Computed values

Crystal; Case; Theory; Remark; Cartesian IFC between the bonded atoms in the bond direction [eV/Å²]
amorphous InGaZnO4 with 6.9 OH/nm²; band of the O-H stretch of hydrogen-bonded OH bonded to Ga and In (one mode per cell) at the reacting site after the step O-AlCl2* + H2O → O-AlCl(OH)* + HCl (earlier: AlCl3 monomer binds at O-H and loses Cl as HCl), 1.2 nm² surface cell; r²SCAN+rVV10; "one small patch, and a learned potential made the glass; noisy force constants; the product may have lower forms"; 37.2